{"compound": "rhombohedral LuLaCdSiO6", "space_group": "R3", "method": "SevenNet-0 (machine-learned potential)", "isotropic shear modulus μ (Hill approximation) [GPa]": 53.99, "E_VRH [GPa]": 144.4, "C11 [GPa]": 250.2, "C12 [GPa]": 132.2, "C13 [GPa]": 84.47, "C33 [GPa]": 234.6}